crystal & case & theory & remark & result \\
\hline
reaction of adsorbed Al(CH$_{3}$) with adsorbed H to form adsorbed Al and adsorbed CH$_{4}$ on Co(0001) & - & harmonic transition-state theory on rev-vdW-DF2 & this method missed its lab check on barriers & common logarithm of the rate constant of the forward reaction in s⁻¹ per site, at 200 °C and unit coverages -7.8; common logarithm of the rate constant of the forward reaction in s⁻¹ per site, at 300 °C and unit coverages -4.3; common logarithm of the rate constant of the forward reaction in s⁻¹ per site, at 400 °C and unit coverages -1.7; log10 of the site-normalized backward rate constant in s⁻¹ at unit coverages, 300 °C 1.1 \\
CH$_{3}$NHC* dissociation to CH$_{2}$NHC* + H* on Ni-terminated δ-Ni$_{2}$Si(100) (cell axes ordered b < a < c) & - & harmonic transition-state theory on optB88-vdW//rev-vdW-DF2 & the same calculation in rev-vdW-DF2 missed its lab check on barriers & 200 °C forward rate constant, log10(k/s⁻¹) 3.0; 300 °C forward rate constant, log10(k/s⁻¹) 4.7; 400 °C forward rate constant, log10(k/s⁻¹) 5.9; log10 of the site-normalized backward rate constant in s⁻¹ at unit coverages, 300 °C 10.0 \\
decomposition of adsorbed AlCp(N(CH$_{3}$)$_{2}$)2 to adsorbed AlCp(N(CH$_{3}$)$_{2}$) and adsorbed N(CH$_{3}$)$_{2}$ on the Al/Sc-terminated (111) surface of Al$_{3}$Sc & - & harmonic transition-state theory on rev-vdW-DF2 & this method missed its lab check on barriers & 200 °C forward rate constant, log10(k/s⁻¹) 7.5; 300 °C forward rate constant, log10(k/s⁻¹) 8.6; 400 °C forward rate constant, log10(k/s⁻¹) 9.3; log10 of the site-normalized backward rate constant in s⁻¹ at unit coverages, 300 °C 6.1; log10 of the reactive sticking probability at 300 °C 0.0 \\
cyclo[CCH(O)CH$_{2}$CH$_{2}$CHCHCH$_{2}$CH$_{2}$]* + O* → cyclo[CCH(O)CH$_{2}$CH$_{2}$CCHCH$_{2}$CH$_{2}$]* + OH* on Ir(111) & - & harmonic transition-state theory on r2SCAN+rVV10//rev-vdW-DF2 & the same calculation in rev-vdW-DF2 missed its lab check on barriers & common logarithm of the rate constant of the forward reaction in s⁻¹ per site, at 200 °C and unit coverages -1.9; common logarithm of the rate constant of the forward reaction in s⁻¹ per site, at 300 °C and unit coverages 0.8; common logarithm of the rate constant of the forward reaction in s⁻¹ per site, at 400 °C and unit coverages 2.7; log10 of the site-normalized backward rate constant in s⁻¹ at unit coverages, 300 °C -1.7 \\
C$_{2}$H$_{5}$_ad → CH$_{3}$CH_ad + H_ad on IrSi (011) (Si-terminated, axes b < a < c) & - & harmonic transition-state theory on r2SCAN+rVV10//rev-vdW-DF2 & the same calculation in rev-vdW-DF2 missed its lab check on barriers & 200 °C forward rate constant, log10(k/s⁻¹) 2.7; 300 °C forward rate constant, log10(k/s⁻¹) 4.4; 400 °C forward rate constant, log10(k/s⁻¹) 5.6; log10 of the site-normalized backward rate constant in s⁻¹ at unit coverages, 300 °C 7.3 \\
reaction Mo((CH3)3CN)(NH3)* → Mo((CH3)3CNH)(NH2)* on Mo/N-terminated β-Mo2N(001) & - & harmonic transition-state theory on rev-vdW-DF2 & this method missed its lab check on barriers & 200 °C forward rate constant, log10(k/s⁻¹) 0.2; 300 °C forward rate constant, log10(k/s⁻¹) 2.3; 400 °C forward rate constant, log10(k/s⁻¹) 3.9 \\
elementary step CHCHC* → CHC* + CH* on Rh(111) at an O precoverage of 7.9 nm⁻² & A = 1.01 nm² & harmonic transition-state theory on RPBE//rev-vdW-DF2 & the layer rearranges into a higher form than its reference, and a lower one may exist; the search may have missed a lower arrangement of the layer & 200 °C forward rate constant, log10(k/s⁻¹) -2.1; 300 °C forward rate constant, log10(k/s⁻¹) 0.6; 400 °C forward rate constant, log10(k/s⁻¹) 2.5; log10 of the site-normalized backward rate constant in s⁻¹ at unit coverages, 300 °C 3.6 \\
ligand loss on Ru(10-11) (Ru(acac)3* → Ru(acac)2* + acac*) & acac: acetylacetonate & harmonic transition-state theory on optB88-vdW//rev-vdW-DF2 & the same calculation in rev-vdW-DF2 missed its lab check on barriers; close to its periodic image, so may depend on the cell's size & 200 °C forward rate constant, log10(k/s⁻¹) 8.5; 300 °C forward rate constant, log10(k/s⁻¹) 9.3; 400 °C forward rate constant, log10(k/s⁻¹) 9.9 \\